Computed values

At the r2SCAN level, Cs2RhAsH6 (space group P-3m1, no. 164) shows a mean atomic volume of 19.1 Å³/atom.
According to r2SCAN, La6Mg2As7 (space group R-3, no. 148) has a magnetic moment per atom of 0.00 μB/atom.
At the PBE+U level, MnTiO3-II shows a calculated smallest valence-to-conduction band separation at the same k-point of 2.56 eV.
According to r2SCAN+rVV10, K2AgFeCl6 (space group P21/c, no. 14) has a calculated smallest valence-to-conduction band separation at the same k-point of 0.78 eV.
According to r2SCAN, AgCuF3 (space group I4/mcm, no. 140) has a mean atomic volume of 12.5 Å³/atom.
According to r2SCAN, RhO(OH) (space group Pmn21, no. 31) has a density of 6.85 g/cc and a cohesive energy Ec of 4.38 eV/atom.
According to PBE, Ni3Re4O12 (space group Im-3, no. 204) has a mean atomic volume of 10.6 Å³/atom.
At the r2SCAN+rVV10 level, MgV3O6 (space group R3, no. 146) shows a mean atomic volume of 9.8 Å³/atom.
At the PBE level, KMoF4 (space group Cmcm) shows a maximum on-site magnetic moment of 1.61 Bohr magnetons, a μ_0M_s of 0.00 T and a ferromagnetic stabilization energy relative to the lowest competing magnetic order of -86 meV per magnetic atom.
According to r2SCAN, TlAtF6 (space group Cmme, no. 67) has a formation energy per atom of -1.93 eV/atom.
At the r2SCAN level, Ce2Co5P3 (space group P-4m2, no. 115) (remark: the magnetic order is undecided) shows a magnetic moment per atom of 0.16 μB/atom.
At the r2SCAN level, RhCdPb (space group Pnma, no. 62) shows a magnetic moment per atom of 0.00 μB/atom.
At the r2SCAN level, Na2SO4-V shows a density of 2.70 g/cc and a cohesive energy Ec of 4.32 eV/atom. Experimentally, it has a density of 2.698 g/cm³ (thenardite) and a cohesive energy of 2877.2 kJ/mol (enthalpy of atomisation at 298 K).
At the r2SCAN level, CaY2Al3Si3 (space group P-62m) shows a formation energy per atom of -0.58 eV/atom.
According to BEEF-vdW against the same mixture, W2MoN2 (space group R-3m, no. 166) (compare: mixture) has a reaction energy for formation from competing phases with the BEEF-vdW functional of 37 meV per atom.
At the r2SCAN level, Ti5NbO12 (space group C2/m, no. 12) shows a density of 4.53 g/cc, an energy above the lowest-energy combination of other phases of 12 meV per atom, a cohesive energy Ec of 6.78 eV/atom and a N(EF) of 0.37 per eV per atom.
According to r2SCAN+rVV10, HfTi2N3Cl3 (space group P2/c) has a formation energy per atom of -1.97 eV/atom.
At the r2SCAN level, CaPd2Zn3 (space group P6/mmm, no. 191) shows a density of 7.19 g/cc, an energy above the lowest-energy combination of other phases of -38 meV per atom, a cohesive energy Ec of 3.05 eV/atom and a N(EF) of 0.39 per eV per atom.
At the PBEsol level, Cs2Cr3ThO12 (space group R3, no. 146) shows a calculated energy band gap of 2.75 eV.
According to r2SCAN, Lu2CdTiO6 (space group Cm, no. 8) has a mean atomic volume of 13.2 Å³/atom.
According to r2SCAN+rVV10, K3In2Br5 (space group I4/mmm, no. 139) has a calculated energy band gap of 1.88 eV.
According to r2SCAN, MnAs8Te (space group Pc, no. 7) has a magnetic moment per atom of 0.00 μB/atom.
At the PBE level, Mg3Ag4Sn (space group Im-3m, no. 229) shows a mean atomic volume of 19.4 Å³/atom.
According to r2SCAN+U, trirutile-type LiCoFeF6 (space group P42nm, no. 102) (remark: the magnetic order is undecided) has a magnetic moment per atom of 0.00 μB/atom.